First-principles data

| Formula | System | Method | ¹³C hyperfine A-tensor eigenvalue closest to zero [MHz] | Principal ¹³C hyperfine coupling constant of intermediate magnitude [MHz] | Principal ¹³C hyperfine coupling constant of largest magnitude [MHz] | Core-polarization correction to the ¹³C Fermi-contact hyperfine coupling [MHz] |
|---|---|---|---|---|---|---|
| cubic diamond (C) | Co(C), charge 0, spin 1/2, about C2v symmetry, nucleus: C with 4 C at 1.51 to 1.55 Å, 2.62 Å from the atom with the most spin, mean of 4 alike | HSE06 | 8.59 | 9.22 | 13.7 | -1.27 |
| 4H-SiC | Cl(C)-Al(Si) complex, 4H polytype, charge +1, spin 1/2, on the hexagonal site of C and the hexagonal site of Si, about Cs symmetry, nucleus: C with 4 Si at 1.83 to 1.91 Å, 1.83 Å from the atom with the most spin | HSE06 | 26.2 | 26.4 | 30.8 | 0.37 |